First-principles data

r2SCAN run on (010)-oriented Ba2Y2O5 surface [C2/m], 6.4 Å thick film finished: surface formation energy = 0.90 J m⁻²
r2SCAN run on (010)-oriented Ge2Si2C surface [Cm], 7.2 Å thick film finished: surface formation energy = 1.35 J m⁻²
HSE06 run on (001)-oriented Bi2SSe2 surface [Pnma], 11.2 Å thick film finished: surface formation energy = 0.19 J m⁻²
PET-OMat-S (machine-learned potential) run on (100)-oriented SnSe surface [I4/m], 11.4 Å thick film finished: surface formation energy = 0.04 J m⁻²
MACE-MPA-0 (machine-learned potential) run on (100)-oriented WRuNi2 surface [I4/mmm], 7.3 Å thick film finished: surface formation energy = 2.65 J m⁻²
LDA run on (010)-oriented Cr2B surface [Fddd], 5.5 Å thick film (remark: doubtful: it includes the strain energy of another functional's geometry) finished: surface formation energy = 4.13 J m⁻²
PET-OMAD-S (machine-learned potential) run on Hf2CuSi4 [Cmcm], (001) surface, 9.1 Å film finished: surface formation energy = 1.92 J m⁻²
PBEsol run on (010)-oriented Ba2MnB2O6 surface [C2/m], 8.0 Å thick film (remark: not the ground state) finished: surface formation energy = 0.86 J m⁻²
HSE06 run on Mn6Co5Ni [Immm], (001) surface, 18.0 Å film (remark: doubtful: it includes the strain energy of another functional's geometry) finished: surface formation energy = 1.18 J m⁻²
PBEsol run on (100)-oriented Ba3Al2Sn2 surface [Immm], 11.4 Å thick film finished: surface formation energy = 0.81 J m⁻²
r2SCAN+SOC run on (010)-oriented ZrTi4Ir surface [C2/m], 4.5 Å thick film (remark: doubtful: it includes the strain energy of another functional's geometry) finished: surface formation energy = 1.89 J m⁻²
HSE06 run on (110)-oriented MgAu2Sn surface [Fm-3m], 7.1 Å thick film (remark: doubtful: it includes the strain energy of another functional's geometry) finished: surface formation energy = 0.51 J m⁻²